DFT results

AgCu<sub>2</sub>Sn in P3m1, No. 156 was studied in PBE+D3(BJ)+SOC, where its electronic density of states near the Fermi level (within about 0.4 eV) equals 0.319 states/eV per atom.

A two-dimensional structure of InGaSeTe was studied in HSEsol, where its calculated smallest valence-to-conduction band gap at the same k-point equals 2.471 eV.

Within LDA, RbKCl<sub>2</sub> in P4/mmm, No. 123 (superlattice with 1/1 periodicity) is found to have an atomic volume of 25.5 Å3/atom.

Within Stillinger-Weber (force field), CdHgSe<sub>2</sub> in P3m1, No. 156 (superlattice with 3/3 periodicity) is found to have an atomic volume of 27.9 Å3/atom.

CdAg in P-3m1, No. 164 (superlattice with 2/2 periodicity) was studied in PBE (remark: doubtful), where its electronic density of states near the Fermi level (within about 0.4 eV) equals 0.320 states/eV per atom.

Within r²SCAN, a two-dimensional structure of GeSb<sub>2</sub>Te<sub>4</sub> is found to have a calculated energy gap of 0.54 eV.

Within optB86b-vdW, MnCoAs in F-43m (remark: doubtful: it includes the strain energy of another functional's geometry) is found to have an E<sub>f</sub> of -0.17 eV/atom.

A two-dimensional structure of MoTe<sub>2</sub> (two monolayers stacked with a 180° twist, tellurium above molybdenum) was studied in rev-vdW-DF2, where its lattice parameter a equals 3.532 Å, its average nearest-neighbor distance equals 2.729 Å, its thickness between the outermost atoms equals 10.66 Å and its spacing d between monolayer centers in the bilayer equals 7.035 Å.

Within LDA, a two-dimensional structure of WS<sub>2</sub> (two monolayers in the same orientation, sulfur above sulfur) is found to have an ionization energy of 5.81 eV.

A two-dimensional structure of MoS<sub>2</sub> (180°-twisted bilayer, S-on-S stacking) was studied in HSE06, where its CBM depth below vacuum equals 3.95 eV.

NaLiAl<sub>2</sub>S<sub>4</sub> in P3m1, No. 156 (superlattice with 3/3 periodicity) was studied in SevenNet-l3i5 (machine-learned potential), where its atomic volume equals 22.3 Å3/atom.

Within PBE, TiVSiGe in Pmmn, No. 59 (superlattice with 1/1 periodicity) is found to have an electronic density of states near the Fermi level (within about 0.4 eV) of 0.642 states/eV per atom.

Within HSE06, a two-dimensional structure of TiSe<sub>2</sub> (180°-twisted bilayer, Se-on-Se stacking) is found to have an ionization energy of 6.49 eV.

Within PBE+D3(BJ), a two-dimensional structure of SbBiSeTe<sub>2</sub> (bilayer, parallel stacking, Te over Se) (remark: doubtful) is found to have an ionization energy of 4.86 eV.

Within revPBE+D3(BJ), a two-dimensional structure of CuI (two monolayers in the same orientation, iodine above iodine) is found to have an ionization energy of 4.58 eV.

TiMoGe<sub>2</sub> in P-6m2, No. 187 was studied in PBE, where its E<sub>f</sub> equals -0.24 eV/atom.

Within r²SCAN, a sheet of YCl is found to have an E<sub>vac</sub> − E<sub>F</sub> of 4.81 eV.

Cu2ScAlO4 in P-6m2 (2 + 2 superlattice) was studied in MACE-MPA-0 (machine-learned potential), where its E<sub>f</sub> equals -2.29 eV/atom.

NaLiAs<sub>2</sub>Se<sub>4</sub> in Cm, No. 8 (superlattice with 1/1 periodicity) was studied in AM05, where its orientationally averaged effective hole mass (harmonic average) equals 0.444 m_e.

Within PET-OMat-S (machine-learned potential), Mn<sub>2</sub>Fe<sub>2</sub>CoNi in P4mm, No. 99 (superlattice with 1/1 periodicity) is found to have an arithmetic mean of the Voigt and Reuss shear moduli of 61.30 GPa, a Young's modulus E in the Hill approximation of 152.9 GPa, a Poisson's ratio (Hill) of 0.247, a longitudinal wave velocity of the polycrystalline aggregate of 4.764 km/s, a speed of sound (shear waves, polycrystal) of 2.761 km/s and a Debye temperature from elastic constants of 402.2 K.

HfTiSiGe in Pmmm, No. 47 (superlattice with 1/1 periodicity) was studied in vdW-DF2 (remark: doubtful: it relaxed to a cell whose proportions differ from the given one's by over 8%), where its electronic density of states near the Fermi level (within about 0.4 eV) equals 0.558 states/eV per atom.

In<sub>2</sub>SbAs in P3m1, No. 156 (superlattice with 2/2 periodicity) was studied in PBE, where its atomic volume equals 33.0 Å3/atom.

Re<sub>3</sub>Ga in I4/mmm, No. 139 was studied in r²SCAN, where its mass density equals 17.92 g/cm3, its average nearest-neighbor distance equals 2.679 Å, its lattice parameter a equals 3.789 Å, its c lattice constant equals 8.112 Å and its Ga–neighbour distance averaged over the 12 closest atoms equals 2.743 Å.

A two-dimensional structure of MoSeTe (two monolayers stacked with a 180° twist, selenium above molybdenum) was studied in SevenNet-l3i5+D3(BJ) (machine-learned potential), where its binding energy per unit area between the two layers equals 0.564 J/m².

A two-dimensional structure of WSeTe was studied in vdW-DF (remark: doubtful), where its CBM depth below vacuum equals 4.08 eV.

LiCdB<sub>2</sub> in P-3m1, No. 164 (superlattice with 4/4 periodicity) was studied in PBEsol, where its mass density equals 4.799 g/cm3, its average nearest-neighbor distance equals 2.026 Å, its c lattice constant equals 12.97 Å and its Cd–neighbour distance averaged over the 3 closest atoms equals 2.460 Å.

Within r²SCAN, a two-dimensional structure of GeSc<sub>2</sub>Se<sub>2</sub>Te<sub>2</sub> (remark: doubtful) is found to have a CBM depth below vacuum of 5.09 eV.

Fe₂TmSiGe in I4mm (superlattice with 1/1 periodicity) was studied in PBE, where its E<sub>f</sub> equals -0.49 eV/atom.

Within SevenNet-l3i5 (machine-learned potential), CuNi<sub>2</sub>Ge<sub>2</sub> in Pmma, No. 51 is found to have an E<sub>f</sub> of -0.24 eV/atom.

Within SevenNet-0 (machine-learned potential), BeFeNiSi in F-43m is found to have a bulk elastic modulus of 194 GPa.

A two-dimensional structure of CrPI (two monolayers stacked with a 180° twist, phosphorus above chromium) was studied in rSCAN (remark: doubtful), where its E<sub>vac</sub> − E<sub>F</sub> equals 4.77 eV.

HfTiSi<sub>2</sub>O<sub>8</sub> in Cmmm, No. 65 (superlattice with 1/1 periodicity) was studied in PBE, where its calculated energy gap equals 1.34 eV.